## ScBiSb2Se2Te4, sheet, +3% uniaxial strain along a shortest lattice vector, other dimensions held
PBE results
average nearest-neighbor distance: 2.858 Å
geometric thickness (center to center of the outermost atoms): 7.029 Å
d$_{min}$(Se–first shell): 2.702 Å
d$_{max}$ from Se to its first coordination shell: 3.378 Å

## BaSrZr2O6 in Fm-3m, on the lattice of BaSrTi2O6
PBEsol results
average nearest-neighbor distance: 2.135 Å
average nearest-neighbor distance at the 6-coordinate Zr site: 1.971 Å

## Hg$_{4}$CdSeTe$_{4}$ in I-4, #82, lattice parameters set to Hg$_{4}$ZnSeTe$_{4}$ values
r2SCAN results
average nearest-neighbor distance: 2.727 Å
average nearest-neighbor distance at the 4-coordinate Cd site: 2.793 Å

## AlB2N3 in Imm2, +2.25% shear strain between [010] and [001]
PBE results
average nearest-neighbor distance: 1.618 Å
d$_{min}$(B–first shell): 1.567 Å
d$_{max}$ from B to its first coordination shell: 1.646 Å

## calcium chloride, sheet, -3% in-plane uniaxial strain perpendicular to the shortest lattice vector
PBEsol results
average nearest-neighbor distance: 2.697 Å
geometric thickness (center to center of the outermost atoms): 2.831 Å
d$_{min}$(Cl–first shell): 2.697 Å
d$_{max}$ from Cl to its first coordination shell: 2.723 Å
in-plane strain perpendicular to the loading direction: 0.730 %

## tantalum arsenide in I4$_{1}$md, #109, lattice parameters set to MoAs values
PBEsol results
average nearest-neighbor distance: 2.539 Å
average nearest-neighbor distance at the 6-coordinate Ta site: 2.539 Å

## Cd$_{5}$Hg$_{2}$SeTe$_{6}$ in Imm2, #44, biaxially strained by +3% in the (001) plane, cell otherwise fixed
r2SCAN results
average nearest-neighbor distance: 2.843 Å
d$_{min}$(Te–first shell): 2.881 Å
d$_{max}$ from Te to its first coordination shell: 2.911 Å

## WAsBr, sheet, biaxial strain ε$_{∥}$ = +1%
r2SCAN results
average nearest-neighbor distance: 2.588 Å
geometric thickness (center to center of the outermost atoms): 3.498 Å
d$_{min}$(W–first shell): 2.570 Å
d$_{max}$ from W to its first coordination shell: 2.623 Å

## SnSi$_{4}$C$_{2}$Ge$_{3}$ in Cm, #8, uniaxial ε_[001] = +2%, ε$_{⊥}$ = 0
PBEsol results
average nearest-neighbor distance: 2.078 Å
d$_{min}$(Si–first shell): 1.895 Å
d$_{max}$ from Si to its first coordination shell: 2.088 Å

## LiBiPb$_{2}$O$_{6}$ (lithium bismuth lead oxide) in R3, #146, biaxially strained by -1.5% in the (0001) plane, cell otherwise fixed
PBEsol results
average nearest-neighbor distance: 2.161 Å
d$_{min}$(O–first shell): 2.127 Å
d$_{max}$ from O to its first coordination shell: 2.361 Å

## InBiSb2 in P-4m2, on the lattice of InAuSb2
PBEsol results
average nearest-neighbor distance: 2.695 Å
average nearest-neighbor distance at the 4-coordinate Bi site: 2.828 Å

## MgCd$_{2}$Zn$_{3}$O$_{6}$ (magnesium cadmium zinc oxide) in C222, #21, [100]–[010] shear strain: +3%
PBE results
average nearest-neighbor distance: 2.039 Å
d$_{min}$(Mg–first shell): 1.993 Å
d$_{max}$ from Mg to its first coordination shell: 1.997 Å

## demicheleite-(Br) (bismuth sulfobromide) in Pnma, #62, biaxially strained by +3% in the (100) plane, cell otherwise fixed
PBE+D3(BJ) results
average nearest-neighbor distance: 2.761 Å
d$_{min}$(Bi–first shell): 2.615 Å
d$_{max}$ from Bi to its first coordination shell: 3.052 Å

## M'-lutetium tantalate, biaxially strained by +3% in the (001) plane, cell otherwise fixed
PBEsol results
average nearest-neighbor distance: 1.988 Å
d$_{min}$(Lu–first shell): 2.223 Å
d$_{max}$ from Lu to its first coordination shell: 2.768 Å

## Cs$_{2}$CdZnO$_{3}$ (cesium cadmium zinc oxide) in Pc, #7, biaxially strained by +3% in the (100) plane, cell otherwise fixed
PBEsol results
average nearest-neighbor distance: 2.283 Å
d$_{min}$(Cs–first shell): 2.831 Å
d$_{max}$ from Cs to its first coordination shell: 3.188 Å

## HfZrSi$_{2}$O$_{8}$ in Pmmm, #47, lattice parameters set to HfTiSi$_{2}$O$_{8}$ values
r2SCAN results
average nearest-neighbor distance: 1.844 Å
average nearest-neighbor distance at the 6-coordinate Zr site: 1.978 Å

## ScInGaAlO$_{6}$ in R3, #146, biaxially strained by +3% in the (0001) plane, cell otherwise fixed
PBEsol results
average nearest-neighbor distance: 2.010 Å
d$_{min}$(In–first shell): 2.127 Å
d$_{max}$ from In to its first coordination shell: 2.329 Å

## NbWS$_{4}$ (niobium tungsten sulfide), sheet, +2% in-plane uniaxial strain perpendicular to the shortest lattice vector, other dimensions fixed
PBEsol results
average nearest-neighbor distance: 2.418 Å
geometric thickness (center to center of the outermost atoms): 3.106 Å
d$_{min}$(Nb–first shell): 2.441 Å
d$_{max}$ from Nb to its first coordination shell: 2.480 Å

## BiSbS$_{3}$, sheet, biaxial strain ε$_{∥}$ = +3%
PBE results
average nearest-neighbor distance: 2.785 Å
geometric thickness (center to center of the outermost atoms): 6.367 Å
d$_{min}$(Sb–first shell): 2.721 Å
d$_{max}$ from Sb to its first coordination shell: 2.956 Å

## intermetallic Fe$_{2}$CuNi$_{5}$ in Pmmm, #47, biaxially strained by +1% in the (001) plane, cell otherwise fixed
PBE results
average nearest-neighbor distance: 2.508 Å
d$_{min}$(Cu–first shell): 2.531 Å
d$_{max}$ from Cu to its first coordination shell: 2.576 Å

## In$_{2}$GaP$_{2}$As in Imm2, #44, biaxially strained by +1.5% in the (001) plane, cell otherwise fixed
PBE results
average nearest-neighbor distance: 2.543 Å
d$_{min}$(In–first shell): 2.593 Å
d$_{max}$ from In to its first coordination shell: 2.663 Å

## B3 magnesium oxide, lattice parameters set to ZnO values
PBEsol results
average nearest-neighbor distance: 1.974 Å
average nearest-neighbor distance at the 4-coordinate Mg site: 1.974 Å

## ε-Hf$_{3}$N$_{2}$, uniaxial ε_[0001] = +2%, ε$_{⊥}$ = 0
PBE results
average nearest-neighbor distance: 2.285 Å
d$_{min}$(N–first shell): 2.270 Å
d$_{max}$ from N to its first coordination shell: 2.307 Å

## PbHg$_{5}$SeTe$_{5}$ in P3m1, #156, lattice parameters set to PbCd$_{5}$SeTe$_{5}$ values
PBE results
average nearest-neighbor distance: 2.852 Å
average nearest-neighbor distance at the 4-coordinate Hg site: 2.840 Å

## Nb$_{2}$CN in R-3m, #166, biaxially strained by -2.25% in the (0001) plane, cell otherwise fixed
PBEsol results
average nearest-neighbor distance: 2.164 Å
d$_{min}$(C–first shell): 2.160 Å
d$_{max}$ from C to its first coordination shell: 2.191 Å

## Cu$_{2}$GaAlO$_{4}$ (copper gallium aluminum oxide) in P-3m1, #164, uniaxial ε_[0001] = +2%, ε$_{⊥}$ = 0
PBEsol results
average nearest-neighbor distance: 1.903 Å
d$_{min}$(O–first shell): 1.881 Å
d$_{max}$ from O to its first coordination shell: 1.987 Å

## lanthanum vanadite in R-3c, #167, lattice parameters set to LaNiO$_{3}$ values
r2SCAN results
average nearest-neighbor distance: 2.027 Å
average nearest-neighbor distance at the 6-coordinate V site: 1.938 Å

## In$_{2}$SbCl in Pmn2$_{1}$, #31, uniaxial ε_[010] = +2%, ε$_{⊥}$ = 0
PBEsol results
average nearest-neighbor distance: 2.711 Å
d$_{min}$(In–first shell): 2.601 Å
d$_{max}$ from In to its first coordination shell: 3.240 Å

## HfMoSe2Te2, sheet
PBEsol results
average nearest-neighbor distance: 2.628 Å
geometric thickness (center to center of the outermost atoms): 3.548 Å
cell parameter a: 3.560 Å
b-axis lattice constant: 6.117 Å
average nearest-neighbor distance at the 6-coordinate Mo site: 2.661 Å

## LaSc$_{2}$S$_{4}$Br in P4/mmm, #123, [001]–[100] shear strain: +4.5%
PBEsol results
average nearest-neighbor distance: 2.551 Å
d$_{min}$(Br–first shell): 2.582 Å
d$_{max}$ from Br to its first coordination shell: 2.582 Å

## CuAu-ordered Ga$_{2}$PAs in P-4m2, #115, lattice parameters set to Al$_{2}$PAs values
PBE results
average nearest-neighbor distance: 2.418 Å
average nearest-neighbor distance at the 4-coordinate Ga site: 2.433 Å

## GeWTe$_{3}$, sheet
PBEsol results
average nearest-neighbor distance: 2.559 Å
geometric thickness (center to center of the outermost atoms): 3.582 Å
cell parameter a: 6.698 Å
average nearest-neighbor distance at the 6-coordinate W site: 2.779 Å